{"compound": "Cs2NiO2", "space_group": "I4/mmm, #139", "method": "r2SCAN+U+rVV10 shifted to the HSE06 gap", "refractive index at long wavelengths": 1.79, "electronic permittivity": 3.19, "refractive index at 589 nm": 1.83, "birefringence at long wavelengths": 0.228, "birefringence at 589 nm": 0.271, "Abbe number": 23}
{"compound": "Fr3As2Br9", "space_group": "P-3m1", "method": "r2SCAN+rVV10 shifted to the HSE06 gap", "refractive index at long wavelengths": 2.24, "electronic permittivity": 5.00, "refractive index at 589 nm": 2.46, "birefringence at long wavelengths": 0.008, "birefringence at 589 nm": 0.024, "onset of direct absorption at 1 per μm [eV]": 2.66}